First-principles data

Calculations on Na on Ga's site in wurtzite GaN [P63mc] (charge +1, 3 unpaired electrons, no free-carrier scattering, 1e20 defects/cm³) with HSE06 (partly with r2SCAN force constants) + T-matrix and Boltzmann transport (remark: the same calculation in r2SCAN missed its lab check on dopants that give free carriers; the defect's scattering is probably a little low; leaves out scattering by the defect's spin or reorientation; the change in the bonds probably reaches beyond the atoms calculated; from a small supercell, whose images affect the defect strongly) yield a lattice thermal conductivity at 300 K (perpendicular to c) of 85.0 W/(m K) and a lattice thermal conductivity at 300 K (along c) of 83.7 W/(m K).
With r2SCAN + T-matrix and Boltzmann transport, we obtain for substitutional tin on the gallium site (SnGa) in indium gallium zinc oxide [R3m, No. 160] (ordered host, 1×10²⁰ defects per cm³ in charge state +1, excluding free-carrier scattering) (remark: this method missed its lab check on dopants that give free carriers; the defect's scattering is probably a little low; the real, disordered material conducts heat much less well) a lattice thermal conductivity at 300 K (along c) of 16.6 W/(m K).
Calculations on substitutional silicon on the oxygen site (SiO) in bixbyite indium oxide [Ia-3, No. 206] (q = +4, Si displaced from the lattice site on relaxation, similar to a vacancy–interstitial complex, without phonon–carrier scattering) with PBEsol (partly with r2SCAN force constants) + T-matrix and Boltzmann transport (remark: the same calculation in r2SCAN missed its lab check on dopants that give free carriers; the defect's scattering is probably a little low) yield a lattice thermal conductivity at 300 K (1e17 defects/cm³) of 12.8 W/(m K), a lattice thermal conductivity at 300 K (1e18 defects/cm³) of 12.4 W/(m K), a lattice thermal conductivity at 300 K (1e19 defects/cm³) of 10.4 W/(m K) and a lattice thermal conductivity at 300 K (1e20 defects/cm³) of 5.92 W/(m K).
With PBEsol (partly with r2SCAN force constants) + T-matrix and Boltzmann transport, we obtain for substitutional scandium on the aluminum site (ScAl) in alpha-alumina [R-3c, No. 167] (defect charge -1, spin moment 1 μ_B, 1×10²⁰ defects per cm³, phonon-electron scattering not included) (remark: the same calculation in r2SCAN missed its lab check on dopants that give free carriers; the defect's scattering is probably a little low; leaves out scattering by the defect's spin or reorientation; sensitive to a small gap between the defect's levels) a lattice thermal conductivity at 300 K (perpendicular to c) of 31.1 W/(m K) and a lattice thermal conductivity at 300 K (along c) of 31.4 W/(m K).
Calculations on substitutional lanthanum on the silicon site (LaSi) in 4H-silicon carbide (4H, Si(k) site, neutral charge state, 1 unpaired electron, defect concentration 1 × 10²⁰ cm⁻³, directionally averaged) with r2SCAN + T-matrix and Boltzmann transport (remark: this method missed its lab check; leaves out scattering by the defect's spin or reorientation) yield a lattice thermal conductivity at 300 K (with only the defect's mass change) of 159 W/(m K) and a lattice thermal conductivity at 300 K (with only the defect's force-constant change) of 156 W/(m K).
Calculations on Na on B's site in cubic BAs [F-43m] (charge -2, Na relaxed off the site, like an interstitial beside a vacancy, no free-carrier scattering, 1e20 defects/cm³) with HSE06 (partly with r2SCAN force constants) + T-matrix and Boltzmann transport (remark: the same calculation in r2SCAN missed its lab check on dopants that give free carriers; from a small supercell, whose images affect the defect strongly; rough, as a distortion around the defect is nearly unstable) yield a lattice thermal conductivity at 300 K (with only the defect's mass change) of 1160 W/(m K) and a lattice thermal conductivity at 300 K (with only the defect's force-constant change) of 98.6 W/(m K).
Calculations on Cu on B's site in zinc-blende BP [F-43m] (charge -2, no free-carrier scattering, 1e20 defects/cm³) with r2SCAN + T-matrix and Boltzmann transport (remark: this method missed its lab check on dopants that give free carriers) yield a lattice thermal conductivity at 300 K (free paths limited by boundaries to 20 nm) of 25.9 W/(m K), a lattice thermal conductivity at 300 K (free paths limited by boundaries to 100 nm) of 55.0 W/(m K) and a lattice thermal conductivity at 300 K (free paths limited by boundaries to 1000 nm) of 89.8 W/(m K).
Calculations on substitutional chromium on the indium site (CrIn) in cubic indium phosphide [F-43m, No. 216] (charge q = 0, 2S = 3, n_def = 1×10²⁰ cm⁻³) with HSE06 (partly with r2SCAN force constants) + T-matrix and Boltzmann transport (remark: the same calculation in r2SCAN missed its lab check; leaves out scattering by the defect's spin or reorientation; rough, as its electronic state depends on the k-points; rough, as an atom is too loosely held to be harmonic) yield a lattice thermal conductivity at 300 K (free paths limited by boundaries to 20 nm) of 3.52 W/(m K), a lattice thermal conductivity at 300 K (free paths limited by boundaries to 100 nm) of 6.56 W/(m K) and a lattice thermal conductivity at 300 K (free paths limited by boundaries to 1000 nm) of 9.05 W/(m K).
Calculations on arsenic at an interstitial site (As_i) in w-aluminum nitride (charge 0, 1 unpaired e⁻, defect conc. 1E20/cm³) with r2SCAN + T-matrix and Boltzmann transport (remark: this method missed its lab check; leaves out scattering by the defect's spin or reorientation) yield a lattice thermal conductivity at 300 K (perpendicular to c) of 99.6 W/(m K) and a lattice thermal conductivity at 300 K (along c) of 103 W/(m K).
With HSE06 (partly with r2SCAN force constants) + T-matrix and Boltzmann transport, we obtain for substitutional germanium on the zinc site (GeZn) in zinc-blende ZnSe (neutral point defects, number density 1·10²⁰ cm⁻³) (remark: the same calculation in r2SCAN missed its lab check; from a small supercell, whose images affect the defect strongly) a lattice thermal conductivity at 300 K (with only the defect's mass change) of 17.5 W/(m K) and a lattice thermal conductivity at 300 K (with only the defect's force-constant change) of 10.0 W/(m K).
Calculations on substitutional cobalt on the boron site (CoB) in c-boron nitride (neutral charge state, spin magnetic moment 2 μ_B) with HSE06 (partly with r2SCAN force constants) + T-matrix and Boltzmann transport (remark: the same calculation in r2SCAN missed its lab check; leaves out scattering by the defect's spin or reorientation; rough, as its electronic state depends on the k-points; the force constants are rough) yield a lattice thermal conductivity at 300 K (1e17 defects/cm³) of 898 W/(m K), a lattice thermal conductivity at 300 K (1e18 defects/cm³) of 849 W/(m K), a lattice thermal conductivity at 300 K (1e19 defects/cm³) of 634 W/(m K) and a lattice thermal conductivity at 300 K (1e20 defects/cm³) of 274 W/(m K).
With r2SCAN + T-matrix and Boltzmann transport, we obtain for substitutional oxygen on the antimony site (OSb) in gallium antimonide-I (1E20 defects/cm3 of charge -1, O relaxes away from the ideal site, phonon scattering by carriers not included) (remark: this method missed its lab check on dopants that give free carriers; the defect's scattering is probably a little low) a lattice thermal conductivity at 300 K (with only the defect's force-constant change) of 11.5 W/(m K).
With PBEsol (partly with r2SCAN force constants) + T-matrix and Boltzmann transport, we obtain for substitutional nickel on the gallium site (NiGa) in zinc-blende gallium arsenide (charge q = 0, 2S = 3, n_def = 1×10²⁰ cm⁻³) (remark: the same calculation in r2SCAN missed its lab check; leaves out scattering by the defect's spin or reorientation; from a small supercell, whose images affect the defect strongly; sensitive to a small gap between the defect's levels) a lattice thermal conductivity at 300 K (with only the defect's mass change) of 35.6 W/(m K) and a lattice thermal conductivity at 300 K (with only the defect's force-constant change) of 28.9 W/(m K).
Calculations on substitutional arsenic on the oxygen site (AsO) in rutile tin dioxide (q = +3, As relaxed into a vacancy–As_i-like complex, phonon–electron scattering omitted, n_def = 1 × 10^20 cm^-3, directional avg.) with PBEsol (partly with r2SCAN force constants) + T-matrix and Boltzmann transport (remark: the same calculation in r2SCAN missed its lab check on dopants that give free carriers; the defect's scattering is probably a little low) yield a lattice thermal conductivity at 300 K (free paths limited by boundaries to 20 nm) of 7.00 W/(m K), a lattice thermal conductivity at 300 K (free paths limited by boundaries to 100 nm) of 10.0 W/(m K) and a lattice thermal conductivity at 300 K (free paths limited by boundaries to 1000 nm) of 13.3 W/(m K).
With HSE06 (partly with r2SCAN force constants) + T-matrix and Boltzmann transport, we obtain for substitutional boron on the gallium site (BGa) in alpha-gallium oxide (charge state +4, off-center B, free-carrier scattering neglected, defect concentration 1×10²⁰ cm⁻³, directionally averaged) (remark: the same calculation in r2SCAN missed its lab check on dopants that give free carriers; rough, as an atom is too loosely held to be harmonic) a lattice thermal conductivity at 300 K (with only the defect's mass change) of 14.3 W/(m K).
Calculations on a substitutional iodine atom (ISi) in diamond cubic silicon [Fd-3m, No. 227] (q = +2, 1 unpaired spin, without phonon-carrier scattering) with HSE06 (partly with r2SCAN force constants) + T-matrix and Boltzmann transport (remark: the same calculation in r2SCAN missed its lab check on dopants that give free carriers; leaves out scattering by the defect's spin or reorientation; from a small supercell, whose images affect the defect strongly) yield a lattice thermal conductivity at 300 K (1e17 defects/cm³) of 172 W/(m K), a lattice thermal conductivity at 300 K (1e18 defects/cm³) of 161 W/(m K), a lattice thermal conductivity at 300 K (1e19 defects/cm³) of 121 W/(m K) and a lattice thermal conductivity at 300 K (1e20 defects/cm³) of 57.6 W/(m K).